{"compound": "LuYO2(O2)", "space_group": "Cm, No. 8", "system": "gap: HSE06, wavelength: 589, thickness: 500", "method": "r²SCAN with independent particles and HSE06's gap, where absorption reaches 1 per μm", "remark": "by direct transitions alone, 0.26 eV above the indirect gap", "E(α = 1 μm⁻¹) [eV]": 6.02}
{"compound": "Sc4GeTe3", "space_group": "Pm-3m, No. 221", "method": "DFT-r2SCAN", "volumetric mass density [g/cm^3]": 5.42, "ΔE vs. competing phases [meV/atom]": 91, "cohesion energy [eV per atom]": 4.54, "electronic density of states at the Fermi level N(E_F) [per eV per atom]": 0.42}
{"compound": "Pb3O2Se", "space_group": "Cmcm, No. 63", "system": "(130) surface", "method": "r²SCAN+rVV10", "E_surf [J/m²]": 0.35}
{"compound": "Ba10Sb4O3", "space_group": "I4/mmm, No. 139", "method": "the Boltzmann equation for a metal (on r²SCAN's electron-phonon coupling, with PBEsol's spin-orbit correction)", "electron MFP at 300 K (r²SCAN, incl. SOC correction if any) [nm]": 4.1, "resistivity due to electron-phonon scattering at 300 K [μΩ cm]": 113.49, "r2SCAN resistivity of a square wire of width 8 nm at 300 K, including any spin-orbit correction [μΩ cm]": 110.4, "r2SCAN Drude scattering time τ of electrons at 300 K, including any SOC correction [fs]": 10.2, "resistivity along the most resistive direction divided by that along the least resistive (r²SCAN, any spin-orbit correction included)": 5.64, "electrical resistivity due to phonon scattering at 300 K in the direction of highest conductivity (r²SCAN plus any spin-orbit coupling correction) [μΩ cm]": 82.36}
{"compound": "ordered GaSb0.75P0.25", "space_group": "P-43m, No. 215", "system": "(100) surface", "method": "r²SCAN+rVV10", "E_surf [J/m²]": 0.84}
{"compound": "SrZnFe(PO4)2", "space_group": "P-1, No. 2", "method": "r²SCAN+U", "heat of formation [eV per atom]": -2.55}
{"compound": "Na3Co2SbO6", "space_group": "C2/m, No. 12", "method": "Boltzmann equation in r²SCAN+U", "proportion of κ_lat due to intermode phonon tunnelling at 300 K (Boltzmann transport, r²SCAN+U) [%]": 5.15, "average phonon linewidth-to-frequency ratio at 300 K from the Boltzmann transport equation with r2SCAN+U [%]": 1.93}
{"compound": "Ag6BiF12", "space_group": "R-3, No. 148", "system": "(21-31) surface", "method": "DFT-r2SCAN", "E_vac − E_F [eV]": 6.56}